Computed values

At the r2SCAN meta-GGA level, a free-standing 0.43 nm thick (001) film of TiSi2 (space group Fddd) (with a the shortest axis and c the longest, 2 atomic layers, 300 K, current along [1-10]) (remark: not checked against measurements) shows a ballistic conductance per unit width at E − EF = -0.2 eV of 3.72 G₀/nm, a ballistic conductance per unit width at E − EF = -0.1 eV of 4.15 G₀/nm, a ballistic conductance per unit width at E − EF = +0.1 eV of 4.40 G₀/nm and a ballistic conductance per unit width at E − EF = +0.2 eV of 4.15 G₀/nm.
According to r2SCAN meta-GGA, a free-standing 0.7 nm thick (10-10) film of Ru (space group P63/mmc) (6 atomic layers, both faces Ru-terminated and cut 0.78 Å above the next layer, with 8.7 O atoms/nm² adsorbed in an ordered layer on the top face, 300 K, current along [0001]) (remark: not checked against measurements; magnetic here, unlike the bulk, perhaps spuriously; functionals differ widely on its moments) has a ballistic conductance per unit width at E − EF = -0.2 eV of 6.03 G₀/nm, a ballistic conductance per unit width at E − EF = -0.1 eV of 6.63 G₀/nm, a ballistic conductance per unit width at E − EF = +0.1 eV of 6.21 G₀/nm and a ballistic conductance per unit width at E − EF = +0.2 eV of 6.55 G₀/nm.
According to RPBE on rescaled r²SCAN geometries, an unsupported (110) film with a thickness of 0.84 nm, made of rhodium aluminide (space group Pm-3m) (4 atomic layers, 300 K, current along [1-10]) (remark: not checked against measurements) has a width-normalized ballistic conductance of 4.82 G₀/nm, a ballistic conductance per unit area of 0.437 ×10¹⁵ S/m², a per-area ballistic conductance ratio (G/A)/(G/A)_bulk of 1.04 and a (σ/τ)/(σ/τ)_bulk at equal constant τ of 0.821.
At the r2SCAN meta-GGA level, a free-standing 1.17 nm thick (001) film of MoSi2 (space group I4/mmm) (9 atomic layers, both faces Si-terminated and cut 1.29 Å above the next Mo layer, with 9.7 F atoms/nm² adsorbed in an ordered layer on the top face, 300 K, current along [010]) (remark: not checked against measurements) shows a width-normalized ballistic conductance of 5.27 G₀/nm, a ballistic conductance per unit area of 0.348 ×10¹⁵ S/m², a per-area ballistic conductance ratio (G/A)/(G/A)_bulk of 3.21, a (σ/τ)/(σ/τ)_bulk at equal constant τ of 2.45 and a ballistic conductance normalized to the clean-film value in the same crystallographic direction of 1.55.
At the r2SCAN meta-GGA level, a free-standing 0.68 nm thick (110) film of WSi2 (space group I4/mmm) (3 atomic layers, with 5.6 Cl atoms/nm² adsorbed in an ordered layer on the top face, 300 K, current along [1-1-1]) (remark: not checked against measurements; magnetic here, unlike the bulk, perhaps spuriously) shows a ballistic conductance per unit width at E − EF = -0.2 eV of 4.45 G₀/nm, a ballistic conductance per unit width at E − EF = -0.1 eV of 4.05 G₀/nm, a ballistic conductance per unit width at E − EF = +0.1 eV of 4.52 G₀/nm and a ballistic conductance per unit width at E − EF = +0.2 eV of 3.89 G₀/nm.
At the RPBE on rescaled r²SCAN geometries level, an unsupported (111) film with a thickness of 1.07 nm, made of nickel monoaluminide (space group Pm-3m) (13 atomic layers, both faces Al-terminated, with 7.1 N atoms/nm² adsorbed in an ordered layer on the top face, 300 K, current along [10-1]) (remark: not checked against measurements) shows a ballistic conductance per unit width at E − EF = -0.2 eV of 7.50 G₀/nm, a ballistic conductance per unit width at E − EF = -0.1 eV of 7.90 G₀/nm, a ballistic conductance per unit width at E − EF = +0.1 eV of 7.32 G₀/nm and a ballistic conductance per unit width at E − EF = +0.2 eV of 6.89 G₀/nm.
At the r2SCAN meta-GGA level, a free-standing 1.13 nm thick (110) film of Al (space group Fm-3m) (8 atomic layers, 300 K, current along [001]) (remark: not checked against measurements) shows a width-normalized ballistic conductance of 18.7 G₀/nm, a ballistic conductance per unit area of 1.28 ×10¹⁵ S/m², a per-area ballistic conductance ratio (G/A)/(G/A)_bulk of 0.868 and a (σ/τ)/(σ/τ)_bulk at equal constant τ of 0.748.
According to RPBE on rescaled r²SCAN geometries, a free-standing 0.65 nm thick (110) film of ZrN (space group Fm-3m) (4 atomic layers, 300 K, current along [1-10]) (remark: not checked against measurements; functionals differ widely on its moments) has a ballistic conductance per unit width at E − EF = -0.2 eV of 4.98 G₀/nm, a ballistic conductance per unit width at E − EF = -0.1 eV of 5.24 G₀/nm, a ballistic conductance per unit width at E − EF = +0.1 eV of 7.61 G₀/nm and a ballistic conductance per unit width at E − EF = +0.2 eV of 8.49 G₀/nm.